First-principles data

At the r2SCAN+rVV10 level, the reaction S-S + H2O → S-OH + H-S of one molecule with one S-S bond in glassy GeS<sub>2</sub> (at one 2.06 Å bond picked for a low transition state, with the attacked S bonded to 1 S and 1 Ge, and the leaving S to 1 S and 1 Ge at an angle of 106° to the bond, in the product) (remark: a learned potential made the glass) shows a r(S_attacked···S_leaving) of 2.89 Å, a d(S–O) between the attacked atom and the O from the molecule of 1.66 Å, a distance between the O of the molecule and the transferred H of 4.70 Å and a distance between the leaving S and the transferred H of 1.35 Å.